First-principles data

NbV [Pm-3m], (110) surface by r²SCAN -> r²SCAN ΔE_ads(O) -2.712 eV
L12 Fe₃Ga (111) [Pm3̄m, cubic], slab: large by r²SCAN -> r²SCAN ΔE_ads(O) -0.62 eV